First-principles data

r2SCAN meta-GGA predicts that LaYIrGe2 in No. 12 has a bare Drude plasma energy of 2.74 eV, a lowest principal unscreened plasma frequency of 2.11 eV, a lowest plasmon excitation energy of 14.28 eV, a total solar absorptance of an opaque surface of 52 %, a visible light transmission (VLT) through a 10 nm film of 33 % and a hyperbolic bandwidth of 0.00 eV.

r²SCAN+U gives Sr2FeZrO6 in No. 225 a bare Drude plasma energy of 2.63 eV, a lowest plasmon excitation energy of 1.40 eV, a photon-energy span of the clear window above the plasmon of 0.35 eV, a total solar absorptance of an opaque surface of 69 %, a visible light transmission (VLT) through a 10 nm film of 91 % and a mean imaginary part of the interband dielectric function from 800 to 2500 nm of 4.7.

r2SCAN meta-GGA gives HfTa4Ir5 in No. 123 a bare Drude plasma energy of 6.92 eV, a lowest principal unscreened plasma frequency of 6.60 eV, a total solar absorptance of an opaque surface of 40 %, a visible light transmission (VLT) through a 10 nm film of 21 %, a hyperbolic bandwidth of 0.00 eV and a mean imaginary part of the interband dielectric function from 800 to 2500 nm of 12.

r2SCAN meta-GGA gives CaLaPt in No. 38 a bare Drude plasma energy of 3.70 eV, a lowest principal unscreened plasma frequency of 2.61 eV, a lowest plasmon excitation energy of 11.04 eV, a −ε′/ε″ (633 nm) of 0.52, a total solar absorptance of an opaque surface of 46 % and a visible light transmission (VLT) through a 10 nm film of 44 %.

r2SCAN meta-GGA predicts that Ti3Ir2Ga in No. 123 has a bare Drude plasma energy of 3.55 eV, a lowest principal unscreened plasma frequency of 2.23 eV, a lowest plasmon excitation energy of 13.60 eV, a total solar absorptance of an opaque surface of 45 %, a visible light transmission (VLT) through a 10 nm film of 13 % and a hyperbolic bandwidth of 0.00 eV.

r²SCAN+rVV10 predicts that ZrNbTe4 in No. 12 has a bare Drude plasma energy of 3.36 eV, a lowest principal unscreened plasma frequency of 1.53 eV, a lowest plasmon excitation energy of 17.63 eV, a total solar absorptance of an opaque surface of 57 %, a visible light transmission (VLT) through a 10 nm film of 50 % and a hyperbolic bandwidth of 0.00 eV.

r2SCAN meta-GGA predicts that PdPt3Ge4 in No. 6 has a bare Drude plasma energy of 4.48 eV, a lowest principal unscreened plasma frequency of 4.04 eV, a lowest plasmon excitation energy of 18.31 eV, a total solar absorptance of an opaque surface of 45 %, a visible light transmission (VLT) through a 10 nm film of 20 % and a hyperbolic bandwidth of 0.00 eV.

r2SCAN meta-GGA gives Rh2ZnB2 in No. 139 a bare Drude plasma energy of 3.55 eV, a lowest principal unscreened plasma frequency of 2.03 eV, a lowest plasmon excitation energy of 11.04 eV, a total solar absorptance of an opaque surface of 51 %, a visible light transmission (VLT) through a 10 nm film of 28 % and a hyperbolic bandwidth of 0.02 eV.

r2SCAN meta-GGA predicts that Ir2PdZn9 in No. 123 has a bare Drude plasma energy of 5.80 eV, a lowest principal unscreened plasma frequency of 4.86 eV, a lowest plasmon excitation energy of 14.91 eV, a −ε′/ε″ (633 nm) of 1.3, a total solar absorptance of an opaque surface of 29 % and a visible light transmission (VLT) through a 10 nm film of 44 %.

r2SCAN meta-GGA gives Sr2MgAu4Ge3 in No. 115 a bare Drude plasma energy of 4.67 eV, a lowest principal unscreened plasma frequency of 4.54 eV, a lowest plasmon excitation energy of 12.58 eV, a total solar absorptance of an opaque surface of 41 %, a visible light transmission (VLT) through a 10 nm film of 29 % and a hyperbolic bandwidth of 0.00 eV.

r2SCAN meta-GGA predicts that Pd8Pt2Sn in C2/m has a bare Drude plasma energy of 3.97 eV, a lowest principal unscreened plasma frequency of 3.63 eV, a lowest plasmon excitation energy of 22.10 eV, a −ε′/ε″ (633 nm) of 0.77, a total solar absorptance of an opaque surface of 27 % and a visible light transmission (VLT) through a 10 nm film of 23 %.

r2SCAN meta-GGA gives CaY2Cu3 in No. 123 a bare Drude plasma energy of 4.94 eV, a lowest principal unscreened plasma frequency of 4.20 eV, a lowest plasmon excitation energy of 10.20 eV, a −ε′/ε″ (633 nm) of 0.62, a total solar absorptance of an opaque surface of 37 % and a visible light transmission (VLT) through a 10 nm film of 53 %.